bare Cu(111), ordered monolayer of the carboxylic acid C19H38O2 (R-COOH → RCOO* + ½ H2, R = octadecyl), 4.55 molecules per nm², 1 per cell by rev-vdW-DF2 (remark: not checked against measurements) -> reaction energy per molecule (from the uncoated surface and the gas, negative if favourable) -2.06 eV, reaction energy per area (from the uncoated surface and the gas, negative if favourable) -9.4 eV/nm², work function of the uncoated surface 5.07 eV